DFT results

We ran r2SCAN+rVV10 on the O-decorated V_S near the interface between amorphous SiO₂ and monolayer MoS₂ (1.5 Å into the monolayer MoS2 from interface 1) (remark: one site in one model; not checked against measurements) and found that its reaction energy for passivation exchanging atoms with gas-phase O₂, Fermi level at mid-gap of monolayer MoS₂, exothermic negative is -4.30 eV and its passivation reaction energy (negative if exothermic) from H2O, releasing H2 (Fermi level at mid-gap of monolayer MoS2) is -1.82 eV.
We ran HISS on an N vacancy with added O near the interface of Si₃N₄ on the polar faces of GaN (1.2 Å into the amorphous Si3N4 from interface 1, the Ga face, (0001), of GaN against Si3N4) (remark: one site in one model; not checked against measurements) and found that its passivation energy referenced to molecular O₂ (negative = exothermic, E_F at mid-gap of GaN) is -6.54 eV and its passivation reaction energy (negative if exothermic) from H2O, releasing H2 (Fermi level at mid-gap of GaN) is -3.78 eV.